At the r²SCAN level, the (001) surface of TaCrP (Pnma) (ending in Ta over P) shows a WF of 4.15 eV.
At the r²SCAN level, the (100) face of Fe3Pt (#225) (top layer 2 Fe, then FePt) shows a WF of 3.54 eV.
According to r2SCAN+rVV10, the (131) face of BaPdSb2 (#63) (top layer Pd, then Sb) has a WF of 3.77 eV.
At the r²SCAN level, the (100) surface of Y3Cu4Ge4 (Immm) (ending in Y3Cu4Ge4 over Y3Cu4Ge4) shows a WF of 4.11 eV.
At the r²SCAN level, the (001) surface of SrCo2Ge2 (I4/mmm) (ending in half a plane of Sr over Ge) shows a WF of 1.64 eV.
According to r²SCAN, the (110) face of SrIrP (#198) (top layer a half-occupied layer of Sr, then SrIrP) has a WF of 2.36 eV.
According to r²SCAN, the (10-10) face of YMgAg (#189) (top layer Ag, then Y) has a WF of 3.52 eV.
According to r²SCAN, the (100) face of La2RuPd3Ge4 (#115) (top layer LaPd2Ge2, then LaRuPdGe2) has a WF of 3.91 eV.
At the r²SCAN level, the (221) face of Ta4CN3 (#221) (top layer Ta2N2, then Ta2CN) shows a WF of 4.72 eV.
At the r²SCAN level, the (0001) face of Ti2Co3Si (#194) (top layer 3 Co, then Ti) shows a WF of 4.99 eV.
According to r²SCAN, the (001) face of Mn3Au11 (#12) (top layer Au, then Au, Mn, Au, Au, Au and Mn) has a WF of 4.84 eV.
At the r²SCAN level, the (001) face of ThCr2Si2-type PrNi2As2 (#139) (top layer Pr, then As) shows a WF of 2.70 eV.